GGA-PBEsol predicts that the (100) facet of K$_{4}$IrO$_{4}$ [I4/m] (film 15.6 angstroms in thickness) has a magnetization M of 0.3 Bohr magnetons per atom.